Computed values

At the scalar-relativistic Hartree-Fock level, an isolated system of one neutral sodium atom and one neutral titanium atom (lowest electronic state found, relative to the separate atoms) (remark: not checked against measurements) shows an interaction energy (0.4 Å apart) of 1078.0 eV, an interaction energy (0.45 Å apart) of 770.7 eV, an interaction energy (0.5 Å apart) of 560.1 eV, an interaction energy (0.6 Å apart) of 315.7 eV, an interaction energy (0.7 Å apart) of 194.4 eV and an interaction energy (0.8 Å apart) of 129.2 eV.
At the scalar-relativistic PBE0 level, an isolated pair of neutral He and Ba atoms (lowest electronic state found, relative to the separate atoms) (remark: not checked against measurements) shows an interaction energy (1.4 Å apart) of 8.603 eV, an interaction energy (1.5 Å apart) of 6.181 eV, an interaction energy (1.6 Å apart) of 4.427 eV, an interaction energy (1.8 Å apart) of 2.275 eV, an interaction energy (2 Å apart) of 1.213 eV and an interaction energy (2.2 Å apart) of 0.704 eV.
According to scalar-relativistic ωB97M-V, an isolated system of one neutral manganese atom and one neutral germanium atom (lowest electronic state found, relative to the separate atoms) (remark: not checked against measurements) has an interaction energy (1.2 Å apart) of 40.45 eV, an interaction energy (1.3 Å apart) of 25.90 eV, an interaction energy (1.4 Å apart) of 16.33 eV, an interaction energy (1.5 Å apart) of 10.23 eV, an interaction energy (1.6 Å apart) of 6.443 eV and an interaction energy (1.8 Å apart) of 1.730 eV.
At the scalar-relativistic ωB97M-V level, an isolated pair of neutral Rb and Sb atoms (lowest electronic state found, relative to the separate atoms) (remark: not checked against measurements) shows an interaction energy (1.3 Å apart) of 75.55 eV, an interaction energy (1.4 Å apart) of 52.49 eV, an interaction energy (1.5 Å apart) of 36.46 eV, an interaction energy (1.6 Å apart) of 25.32 eV, an interaction energy (1.8 Å apart) of 12.25 eV and an interaction energy (2 Å apart) of 5.931 eV.
According to scalar-relativistic PBE0, a neutral Ru atom interacting with a second neutral Ru atom in vacuum (lowest electronic state found, relative to the separate atoms) (remark: not checked against measurements) has an interaction energy (0.3 Å apart) of 11336.3 eV, an interaction energy (0.35 Å apart) of 7790.4 eV, an interaction energy (0.4 Å apart) of 5387.6 eV, an interaction energy (0.45 Å apart) of 3804.0 eV, an interaction energy (0.5 Å apart) of 2778.4 eV and an interaction energy (0.6 Å apart) of 1581.5 eV.
At the scalar-relativistic ωB97M-V level, an isolated pair of neutral Ca and Sn atoms (lowest electronic state found, relative to the separate atoms) (remark: not checked against measurements) shows an interaction energy (0.6 Å apart) of 1015.6 eV, an interaction energy (0.7 Å apart) of 594.1 eV, an interaction energy (0.8 Å apart) of 366.9 eV, an interaction energy (0.9 Å apart) of 239.2 eV, an interaction energy (1 Å apart) of 161.6 eV and an interaction energy (1.1 Å apart) of 111.4 eV.
According to scalar-relativistic MP2, an isolated system of one neutral niobium atom and one neutral barium atom (lowest electronic state found, relative to the separate atoms) (remark: not checked against measurements; less sure, as one determinant describes the pair poorly) has an interaction energy (0.8 Å apart) of 648.3 eV, an interaction energy (2.4 Å apart) of -0.198 eV and an interaction energy (2.6 Å apart) of -0.707 eV.
According to scalar-relativistic Hartree-Fock, an isolated system of one neutral aluminum atom and one neutral mercury atom (lowest electronic state found, relative to the separate atoms) (remark: not checked against measurements) has an interaction energy (1.2 Å apart) of 55.36 eV, an interaction energy (1.3 Å apart) of 36.87 eV, an interaction energy (1.4 Å apart) of 25.00 eV, an interaction energy (1.5 Å apart) of 17.21 eV, an interaction energy (1.6 Å apart) of 11.97 eV and an interaction energy (1.8 Å apart) of 5.791 eV.
According to scalar-relativistic r²SCAN, an isolated pair of neutral Be and Y atoms (lowest electronic state found, relative to the separate atoms) (remark: not checked against measurements) has an interaction energy (0.8 Å apart) of 91.60 eV, an interaction energy (0.9 Å apart) of 59.57 eV, an interaction energy (1 Å apart) of 38.65 eV, an interaction energy (1.1 Å apart) of 25.18 eV, an interaction energy (1.2 Å apart) of 16.63 eV and an interaction energy (1.3 Å apart) of 11.24 eV.
At the scalar-relativistic LDA level, an isolated system of one neutral boron atom and one neutral bismuth atom (lowest electronic state found, relative to the separate atoms) (remark: not checked against measurements; lacks spin-orbit coupling, which matters here) shows an interaction energy (1.4 Å apart) of 6.806 eV, an interaction energy (1.5 Å apart) of 2.801 eV, an interaction energy (1.6 Å apart) of 0.212 eV, an interaction energy (1.8 Å apart) of -2.295 eV and an interaction energy (2 Å apart) of -3.121 eV.
According to scalar-relativistic CCSD(T), an isolated system of one neutral aluminum atom and one neutral platinum atom (lowest electronic state found, relative to the separate atoms) (remark: not checked against measurements; lacks spin-orbit coupling, which matters here) has an interaction energy (1.5 Å apart) of 8.109 eV, an interaction energy (1.6 Å apart) of 3.241 eV, an interaction energy (1.8 Å apart) of -1.881 eV and an interaction energy (2 Å apart) of -3.727 eV.
At the scalar-relativistic Hartree-Fock level, an isolated pair of neutral Zr and Au atoms (lowest electronic state found, relative to the separate atoms) (remark: not checked against measurements) shows an interaction energy (0.8 Å apart) of 687.3 eV, an interaction energy (0.9 Å apart) of 415.0 eV, an interaction energy (1 Å apart) of 255.8 eV, an interaction energy (1.1 Å apart) of 160.4 eV, an interaction energy (1.2 Å apart) of 102.4 eV and an interaction energy (1.3 Å apart) of 66.24 eV.
At the scalar-relativistic MP2 level, an isolated system of one neutral manganese atom and one neutral platinum atom (lowest electronic state found, relative to the separate atoms) (remark: not checked against measurements; lacks spin-orbit coupling, which matters here; far from CCSD(T), as second order isn't enough) shows an interaction energy (1.4 Å apart) of 19.08 eV.
According to scalar-relativistic MP2, an isolated system of one neutral cobalt atom and one neutral zinc atom (lowest electronic state found, relative to the separate atoms) (remark: not checked against measurements) has an interaction energy (1.2 Å apart) of 33.87 eV, an interaction energy (1.4 Å apart) of 14.57 eV, an interaction energy (1.5 Å apart) of 9.178 eV, an interaction energy (1.6 Å apart) of 5.672 eV, an interaction energy (1.8 Å apart) of 1.886 eV and an interaction energy (2 Å apart) of 0.334 eV.
According to scalar-relativistic MP2, an isolated system of one neutral beryllium atom and one neutral lead atom (lowest electronic state found, relative to the separate atoms) (remark: not checked against measurements) has an interaction energy (0.7 Å apart) of 204.8 eV.
At the scalar-relativistic PBE0 level, an isolated system of one neutral magnesium atom and one neutral rubidium atom (lowest electronic state found, relative to the separate atoms) (remark: not checked against measurements) shows an interaction energy (0.5 Å apart) of 935.1 eV, an interaction energy (0.6 Å apart) of 541.6 eV, an interaction energy (0.7 Å apart) of 320.9 eV, an interaction energy (0.8 Å apart) of 201.8 eV, an interaction energy (0.9 Å apart) of 134.9 eV and an interaction energy (1 Å apart) of 94.48 eV.
According to scalar-relativistic LDA, an isolated system of one neutral aluminum atom and one neutral bromine atom (lowest electronic state found, relative to the separate atoms) (remark: not checked against measurements) has an interaction energy (0.2 Å apart) of 8643.1 eV, an interaction energy (0.25 Å apart) of 5404.6 eV, an interaction energy (0.3 Å apart) of 3521.8 eV, an interaction energy (0.35 Å apart) of 2388.6 eV, an interaction energy (0.4 Å apart) of 1687.8 eV and an interaction energy (0.45 Å apart) of 1237.4 eV.
At the scalar-relativistic Hartree-Fock level, an isolated system of one neutral vanadium atom and one neutral osmium atom (lowest electronic state found, relative to the separate atoms) (remark: not checked against measurements) shows an interaction energy (0.3 Å apart) of 9731.5 eV, an interaction energy (0.35 Å apart) of 6495.3 eV, an interaction energy (0.4 Å apart) of 4429.5 eV, an interaction energy (0.45 Å apart) of 3095.2 eV, an interaction energy (0.5 Å apart) of 2223.2 eV and an interaction energy (0.6 Å apart) of 1217.5 eV.
At the scalar-relativistic CCSD(T) level, an isolated system of one neutral aluminum atom and one neutral barium atom (lowest electronic state found, relative to the separate atoms) (remark: not checked against measurements) shows an interaction energy (1.4 Å apart) of 36.72 eV, an interaction energy (1.5 Å apart) of 25.89 eV, an interaction energy (1.6 Å apart) of 18.26 eV, an interaction energy (1.8 Å apart) of 9.202 eV, an interaction energy (2 Å apart) of 4.699 eV and an interaction energy (2.2 Å apart) of 2.392 eV.
At the scalar-relativistic CCSD(T) level, an isolated pair of neutral Al and Te atoms (lowest electronic state found, relative to the separate atoms) (remark: not checked against measurements) shows an interaction energy (1.2 Å apart) of 51.29 eV, an interaction energy (1.3 Å apart) of 34.92 eV, an interaction energy (1.4 Å apart) of 23.46 eV, an interaction energy (1.5 Å apart) of 15.21 eV, an interaction energy (1.6 Å apart) of 9.242 eV and an interaction energy (1.8 Å apart) of 1.957 eV.
At the scalar-relativistic r²SCAN level, an isolated system of one neutral zinc atom and one neutral tin atom (lowest electronic state found, relative to the separate atoms) (remark: not checked against measurements) shows an interaction energy (0.3 Å apart) of 9244.5 eV, an interaction energy (0.35 Å apart) of 6198.3 eV, an interaction energy (0.4 Å apart) of 4349.8 eV, an interaction energy (0.45 Å apart) of 3110.6 eV, an interaction energy (0.5 Å apart) of 2212.1 eV and an interaction energy (0.6 Å apart) of 1189.4 eV.
According to scalar-relativistic CCSD(T), an isolated system of one neutral zinc atom and one neutral selenium atom (lowest electronic state found, relative to the separate atoms) (remark: not checked against measurements) has an interaction energy (0.8 Å apart) of 298.9 eV, an interaction energy (0.9 Å apart) of 172.0 eV, an interaction energy (1 Å apart) of 102.8 eV, an interaction energy (1.1 Å apart) of 63.39 eV, an interaction energy (1.2 Å apart) of 39.70 eV and an interaction energy (1.3 Å apart) of 24.86 eV.
At the scalar-relativistic MP2 level, an isolated system of one neutral helium atom and one neutral bismuth atom (lowest electronic state found, relative to the separate atoms) (remark: not checked against measurements; lacks spin-orbit coupling, which matters here) shows an interaction energy (3.25 Å apart) of 0.038 eV.
At the scalar-relativistic Hartree-Fock level, an isolated system of one neutral zinc atom and one neutral cadmium atom (lowest electronic state found, relative to the separate atoms) (remark: not checked against measurements) shows an interaction energy (0.8 Å apart) of 407.8 eV, an interaction energy (0.9 Å apart) of 259.4 eV, an interaction energy (1 Å apart) of 168.3 eV, an interaction energy (1.1 Å apart) of 108.3 eV, an interaction energy (1.2 Å apart) of 69.15 eV and an interaction energy (1.3 Å apart) of 44.77 eV.
According to scalar-relativistic Hartree-Fock, an isolated system of one neutral sodium atom and one neutral ruthenium atom (lowest electronic state found, relative to the separate atoms) (remark: not checked against measurements) has an interaction energy (1.1 Å apart) of 57.28 eV, an interaction energy (1.2 Å apart) of 37.89 eV, an interaction energy (1.3 Å apart) of 25.08 eV, an interaction energy (1.4 Å apart) of 17.05 eV, an interaction energy (1.5 Å apart) of 12.04 eV and an interaction energy (1.6 Å apart) of 8.258 eV.
According to scalar-relativistic MP2, an isolated pair of neutral Ne and Ca atoms (lowest electronic state found, relative to the separate atoms) (remark: not checked against measurements) has an interaction energy (1.5 Å apart) of 7.086 eV, an interaction energy (1.6 Å apart) of 4.688 eV, an interaction energy (1.8 Å apart) of 2.122 eV, an interaction energy (2 Å apart) of 1.065 eV, an interaction energy (2.2 Å apart) of 0.620 eV and an interaction energy (2.4 Å apart) of 0.412 eV.
At the scalar-relativistic Hartree-Fock level, an isolated pair of neutral Mn and Kr atoms (lowest electronic state found, relative to the separate atoms) (remark: not checked against measurements) shows an interaction energy (3.25 Å apart) of 0.314 eV, an interaction energy (3.5 Å apart) of 0.192 eV and an interaction energy (3.75 Å apart) of 0.116 eV.
At the scalar-relativistic PBE0 level, an isolated system of one neutral nickel atom and one neutral antimony atom (lowest electronic state found, relative to the separate atoms) (remark: not checked against measurements) shows an interaction energy (2.2 Å apart) of -1.845 eV.
At the scalar-relativistic LDA level, a neutral Ir atom interacting with a second neutral Ir atom in vacuum (lowest electronic state found, relative to the separate atoms) (remark: not checked against measurements; lacks spin-orbit coupling, which matters here) shows an interaction energy (1.8 Å apart) of -2.317 eV, an interaction energy (2 Å apart) of -5.601 eV and an interaction energy (2.2 Å apart) of -6.262 eV.
At the scalar-relativistic r²SCAN level, an isolated system of one neutral zinc atom and one neutral indium atom (lowest electronic state found, relative to the separate atoms) (remark: not checked against measurements) shows an interaction energy (0.7 Å apart) of 679.4 eV, an interaction energy (0.8 Å apart) of 418.4 eV, an interaction energy (0.9 Å apart) of 265.0 eV, an interaction energy (1 Å apart) of 168.2 eV, an interaction energy (1.1 Å apart) of 105.2 eV and an interaction energy (1.2 Å apart) of 66.41 eV.
At the scalar-relativistic Hartree-Fock level, an isolated pair of neutral Be and C atoms (lowest electronic state found, relative to the separate atoms) (remark: not checked against measurements) shows an interaction energy (0.6 Å apart) of 50.33 eV, an interaction energy (0.7 Å apart) of 33.49 eV, an interaction energy (0.8 Å apart) of 22.45 eV, an interaction energy (0.9 Å apart) of 14.77 eV, an interaction energy (1 Å apart) of 9.458 eV and an interaction energy (1.1 Å apart) of 4.558 eV.
According to scalar-relativistic r²SCAN, an isolated system of one neutral tellurium atom and one neutral tantalum atom (lowest electronic state found, relative to the separate atoms) (remark: not checked against measurements) has an interaction energy (0.9 Å apart) of 458.6 eV and an interaction energy (1 Å apart) of 293.1 eV.